First-principles data

We ran r2SCAN+SOC on InCuAuPt(100) surface (No. 119) (8.0 Å thick) and found that its surface energy γ is 1.30 J/m².

When AuIrLa3(100) surface (No. 63) (8.3 Å thick) is calculated with DFT-r2SCAN, the surface energy γ is 0.96 J/m².

When Fe4TmSi2(100) surface (No. 136) (3.5 Å thick) is calculated with DFT-PBEsol, the surface energy γ is 2.45 J/m².

When CuGd2O4(100) surface (No. 139) (7.7 Å thick) is calculated with MACE-MPA-0 (machine-learned potential), the surface energy γ is 1.09 J/m².

When PtRu4(10-10) surface (No. 194) (4.7 Å thick) is calculated with PET-OMAD-S (machine-learned potential), the surface energy γ is 2.69 J/m².

When the (100) surface of PdTi2Ge2 (P4/mbm) (12.8 Å film) is calculated with PET-OMAD-S (machine-learned potential), the surface energy γ is 1.80 J/m².

We ran PET-OMat-S (machine-learned potential) on the (11-20) surface of NiAgCu2 (R-3m) (7.9 Å film) and found that its surface energy γ is 1.29 J/m².

When TiWO4(110) surface (No. 109) (4.7 Å thick) is calculated with PET-OMAD-S (machine-learned potential), the surface energy γ is 1.27 J/m².